DFT results

HSE06 run on Co2Cu2Ni in C2/m (remark: doubtful: it relaxed to a cell whose proportions differ from the given one's by over 8%) finished: density of states within about 0.4 eV of the Fermi level = 0.322 states/eV per atom, spin polarisation near the Fermi level = -30.77 %, largest spin moment on one atom = 2.074 μB, energy of mixing from Co4Ni and Cu4Ni in the I4/m structure = 27.07 meV/atom
PBEsol run on NaErO2 in R-3m, Ce substituting for Er, 25% Ce finished: net spin moment of the cell = 8 μB, largest spin moment on one atom = 2.678 μB
r²SCAN run on InGaZnO4 in R3m, no. 160, substitutional Bi impurity at the In site, 1 in 4 finished: substitution energy = 2.2 eV
r²SCAN run on HfAgGe2 in P4/nmm, no. 129 finished: lattice constant a = 3.842 Å, lattice constant c = 9.613 Å, density = 10.10 g/cm³, mean distance to the nearest neighbour = 2.748 Å, mean distance from Hf to its 12 nearest neighbours = 2.988 Å
AM05 run on Ag3AuAl4O8 in Imm2 (remark: doubtful: it includes the strain energy of another functional's geometry) finished: energy of mixing from AgAlO2 and AuAlO2 in the P63/mmc structure = -6.245 meV/atom
r2SCAN+D3(BJ)-ATM run on CaZrV2O8 in I-4m2, (100) surface, 10.5 Å film finished: surface energy = 0.7 J/m²
PBEsol run on SrCaNiZn (11-20) surface in R3m, no. 160, 8.3 Å film finished: work function = 3.0 eV
r²SCAN run on Co6HfZr2Si6 in Fmmm, no. 69 finished: density of states within about 0.4 eV of the Fermi level = 0.489 states/eV per atom
r2SCAN+rVV10 run on A15 Fe in Pm-3n finished: density of states within about 0.4 eV of the Fermi level = 0.678 states/eV per atom, spin polarisation near the Fermi level = -61.39 %, largest spin moment on one atom = 2.811 μB; vs measured: Fe (γ (fcc)): ordered moment = 0.7 μB (for Fe, precipitates in fcc copper, 1.5-4.6 K, neutron diffraction)
r2SCAN+rVV10 run on MnRhCl6 in C2, no. 5 finished: magnetic moment = 0.5 μB per atom
PBEsol run on CsLiTeCl6 in P312, no. 149, neutral Cl self-interstitial, 27-atom cell, from the pure elements (remark: doubtful: the cell, or its vacuum, may be too small for this result) finished: formation energy = 0.6 eV
PBEsol run on WMo5Co7 in R3m, no. 160, substitutional Hf impurity at the W site, 1 in 4 finished: density of states within about 0.4 eV of the Fermi level = 1.170 states/eV per atom, spin polarisation near the Fermi level = -3.62 %, net spin moment of the cell = 5.156 μB, largest spin moment on one atom = 0.830 μB